r2SCAN gives the Mn-H pair (Mn on Ru's site and interstitial H) in Ru (space group P63/mmc) (96-site supercell) (remark: not checked against measurements; the functionals find different magnetic states; this functional magnetizes the host in some of these cells, perhaps spuriously; only an order of magnitude, with no vibrational entropy) a log₁₀ K_pair at 100 °C (dilute-limit equilibrium ratio of pair concentration to the product of isolated-solute concentrations, all per host atom) of 2.1 and a log₁₀ K_pair at 400 °C (dilute-limit equilibrium ratio of pair concentration to the product of isolated-solute concentrations, all per host atom) of 1.7.